We ran HSE06 on copper magnesium gallium telluride (CuMg2GaTe4) [I-42m] and found that its calculated smallest direct gap is 1.90 eV. We ran HSE06 on MgB2C2 [Pnnm] and found that its calculated smallest direct gap is 2.62 eV. We ran HSE06 on bismuth scandium oxide (BiScO4) [P2/c] and found that its calculated smallest direct gap is 2.82 eV, its calculated SOC-corrected band gap is 2.83 eV, its D_calc is 7.04 g/cc and its energy above the lowest-energy combination of other phases is 54 meV atom⁻¹. When lutetium zirconium oxide (Lu2ZrO5) [Cmcm] is calculated with r2SCAN, the calculated smallest direct gap is 4.71 eV. We ran HSE06 on thallium bromide (TlBr2) [Pnna] and found that its calculated smallest direct gap is 3.04 eV, its D_calc is 5.09 g/cc and its energy above the lowest-energy combination of other phases is -27 meV atom⁻¹. When copper vanadium oxide (CuVO3) [C2/c] is calculated with HSE06, the calculated smallest direct gap is 1.96 eV, the D_calc is 4.31 g/cc and the energy above the lowest-energy combination of other phases is 90 meV atom⁻¹. We ran HSE06 on bismuth indium selenide (Bi3InSe6) [R3m] and found that its calculated smallest direct gap is 0.97 eV. When Ca2P2Se6 [R-3] is calculated with HSE06, the calculated smallest direct gap is 3.27 eV. We ran HSE06 on CuCaSF [P4/nmm] and found that its calculated smallest direct gap is 2.91 eV. When lithium magnesium titanium oxide (Li2MgTiO4) [P2/m] is calculated with r2SCAN+rVV10, the calculated smallest direct gap is 2.89 eV. When double perovskite SnMgLa2O6 is calculated with HSE06, the calculated smallest direct gap is 6.02 eV and the calculated SOC-corrected band gap is 5.78 eV. When Sr2MgGe2O7 [P-421m] is calculated with HSE06, the calculated smallest direct gap is 5.57 eV.